Calculations on Pd₃Se₄ in C2/m with r²SCAN yield a lattice constant a of 12.85 Å, a lattice constant b of 3.836 Å, a lattice constant c of 6.396 Å, a density of 7.644 g/cm³, a mean distance to the nearest neighbour of 2.548 Å and a β of the conventional cell of 118.9 °. With HSE12s, we obtain for Sc4PtAu2Ga in R-3m a density of states within about 0.2 eV of the Fermi level of 0.493 states/eV per atom. With r2SCAN+rVV10, we obtain for Hf₂Sn₃S₆Se₄ in P3m1 (pressurized to 3 GPa) a theoretical band gap of 0.89 eV. With rVV10, we obtain for C2H10N2OSe3W in P21/c a mean electron effective mass of 2.76 electron masses. Calculations on CaPdAs in P-6m2 with LAK yield a formation energy of -0.94 eV per atom. With PBEsol, we obtain for ScZr2Rh4Zn in R-3m a density of states within about 0.2 eV of the Fermi level of 0.629 states/eV per atom. Calculations on TaAl in Pm-3m with LDA yield a formation energy of 0.10 eV per atom. When TaAl (phase not stated) is measured, the formation enthalpy is -19.2 kcal/mol (298 K). Calculations on C₁₂H₈Br₂AuN₄ in P-1 with r2SCAN+D3(BJ) yield a lattice constant a of 7.193 Å, a lattice constant b of 7.291 Å, a lattice constant c of 7.962 Å, a density of 2.779 g/cm³, a mean distance to the nearest neighbour of 1.287 Å and a shortest distance from H to its first shell of neighbours of 1.081 Å. Calculations on CoPdNi5 in Imm2 with OFR2 yield a density of states within about 0.2 eV of the Fermi level of 1.249 states/eV per atom, a spin polarisation near the Fermi level of -76.49 % and a largest spin moment on one atom of 1.860 μB. Calculations on In₄SiS₄ in Cc (+2% uniaxial deformation along [010], cell otherwise fixed) with GW (G0W0 from PBEsol) yield a theoretical band gap of 0.96 eV. Calculations on Ca₂AlCrF₁₀ in P-1 (pressurized to 3 GPa) with r²SCAN yield a net magnetic moment of 0.21 μB per atom. Calculations on Nb₈Re in I4/mmm (pressurized to 8 GPa) with LDA yield a density of states within about 0.2 eV of the Fermi level of 1.066 states/eV per atom.